DFT results

tetragonal V2LuYSe8 (space group I-4, no. 82) ((001)-plane biaxial strain: +1.5%, cell clamped out of plane) was studied in BLYP, where its ΔE vs. the undeformed cell equals 4.457 meV/atom and its half-trace of the in-plane stress tensor (compression negative) equals 1.752 GPa.